Calculations on In3Al3As2Sb4 (P3m1) (using the In3Al3P2Sb4 cell parameters) with DFT-r2SCAN yield a min. optical phonon freq. at Γ (imag. as negative) of 25.68 cm^-1. Calculations on TiTa3Si2 (Fmm2) (+0.5% biaxial strain in the (001) plane) with DFT-PBEsol yield a min. optical phonon freq. at Γ (imag. as negative) of 111.9 cm^-1. Calculations on Cs2TlInI4 (P2/m) with DFT (LDA) yield a min. optical phonon freq. at Γ (imag. as negative) of 10.87 cm^-1. With DFT-r2SCAN, we obtain for Sc6TaSbO2 (Fm-3m) a min. optical phonon freq. at Γ (imag. as negative) of 72.46 cm^-1. Calculations on Ag2HgSnS4 (I-42m) (+1% uniaxial strain along [001]) with DFT-r2SCAN yield a min. optical phonon freq. at Γ (imag. as negative) of 23.81 cm^-1. With WC, we obtain for AgCuHgSnS4 (I-4) a min. optical phonon freq. at Γ (imag. as negative) of 24.59 cm^-1. With DFT-PBEsol, we obtain for Y3Sc2AlN6 (C2/m) a min. optical phonon freq. at Γ (imag. as negative) of -237.3 cm^-1. Calculations on Mg2Zr2Al (I4/mmm) with MACE-MPA-0 (machine-learned potential) yield a min. optical phonon freq. at Γ (imag. as negative) of 95.54 cm^-1.